First-principles data

amorphous InGaZnO4 with 6.9 OH per nm², surface Zn atom (bonded to 4 O, and to O of the adsorbate; 2.4 Å below the adsorbate-free surface's top heavy atom) beside the adsorbed product of the step O-AlCl2* + H2O → O-AlCl(OH)* + HCl (earlier: AlCl3 monomer binds at O-H and loses Cl as HCl), coverage 0.86 per nm² / HSE06 ΔSCF on r2SCAN+rVV10 geometries (remark: its lab check passed, but had no case like this; one small patch, and a learned potential made the glass; the surface is metastable, as it has a lower form; its calibration, in a metal, may not carry over; the product may have lower forms) / Zn 2p3/2 core ionization energy (relative to the vacuum level of the surface with no adsorbate, calibrated using one experimental peak): 1025.85 eV